Calculations on the etch step (*O)3SiF + HF(g) + HF(g) → (*O)2SiF2 + *OH + HF(g) (HF breaking the Si-O back bond, with a second HF as the proton's relay) on amorphous SiO₂ with a free OH density of 1.4 nm⁻² (reacting Si: initial d(Si-F) = 1.58 Å, d(Si-O) = 1.62, 1.64, 1.66 Å, 1.66 Å bond broken, 1.45 nm² supercell) with HSE06-D3(BJ)//r2SCAN+rVV10 (remark: r2SCAN+rVV10 missed its lab check on barriers; a lower adsorbed state, with the proton already passed, may exist; one patch of a glass that a learned potential made; one site of one small amorphous model; the surface is metastable, as it has a lower form) yield an Ea (from the adsorbed state) of 1.03 eV.
Calculations on the reaction Cl* + H* → HCl(g) (recombinative desorption) at neighbouring atoms of two dimers in one row (Si-Cl and Si-H) on otherwise H-covered Si(001)-2×1, calculated in a cell of four dimers (1.18 nm² simulation cell) with rev-vdW-DF2//r2SCAN+rVV10 (remark: r2SCAN+rVV10 missed its lab check on barriers; a lower path may exist; the saddle may be that of another motion) yield a barrier height of 2.84 eV, a reverse activation barrier measured from the adsorbed final state of 0.01 eV and an overall kinetic barrier for reaction and desorption (largest cumulative climb between any state and a later one) of 3.10 eV.